Crystal, Space group, Method, Total magnetic moment per atom [μ_B/atom]
N₁₀Ti₉, R-3m, r2SCAN, 0.00